| formula | symmetry | method | enthalpy of formation [eV per atom] |
|---|---|---|---|
| Cs2 Sb2 Sr1 Yb1 | P-4m2 | r2SCAN+rVV10 | -0.96 |
| MgHg4Se5 | P3m1 | r2SCAN+rVV10 | -0.46 |
| Ag1 Cs3 F6 | I4/mmm | r2SCAN meta-GGA | -2.30 |
| HfNbCuSi2 | C2/m | r2SCAN meta-GGA | -0.65 |
| As2 Ge1 Se1 Y4 | P2/m | r2SCAN meta-GGA | -1.72 |
| Mo1 Rh1 Ti1 V1 | F-43m | r2SCAN meta-GGA | -0.44 |
| CdSO3 | P21/c | r2SCAN meta-GGA | -1.35 |
| B3 Hf2 | Cmcm | r2SCAN meta-GGA | -0.96 |
| Cd1 Cs2 H1 P1 | P2₁/m | r2SCAN+rVV10 | -0.38 |
| Au1 Cu4 Sn1 | F-43m | r2SCAN meta-GGA | 0.03 |
| Ga2 Nb1 Ti1 | P4/mmm | r2SCAN meta-GGA | -0.44 |
| C₂H₈Br₂Si₂ | Pbca | r2SCAN+rVV10 | -0.26 |
| Ge1 P2 Sc6 Se3 | C2/m | r2SCAN meta-GGA | -1.71 |
| Nb6 Ni1 V1 | I4/mmm | r2SCAN meta-GGA | 0.02 |
| H4 Pu1 Rh1 | Cmcm | r2SCAN meta-GGA | -0.48 |
| Au7 Ga5 La1 | Imm2 | r2SCAN meta-GGA | -0.32 |
| Al7 La3 Pd2 | R-3m | r2SCAN meta-GGA | -0.71 |
| CrAmCmHfO6 | F-43m | r2SCAN+U | -3.18 |
| Cr1 Si1 V2 | Ama2 | r2SCAN meta-GGA | -0.44 |
| Ga5 Mg1 | C2/m | r2SCAN meta-GGA | 0.02 |
| Mo1 O6 P1 Tl1 | Fddd | r2SCAN meta-GGA | -2.07 |
| Ir6 Sb3 Si1 Sr1 | P-6m2 | r2SCAN meta-GGA | -0.39 |
| Mg2 Rh3 Sn2 | R-3m | r2SCAN meta-GGA | -0.54 |
| Ga6 Nb1 Zr1 | P4/mmm | r2SCAN meta-GGA | -0.43 |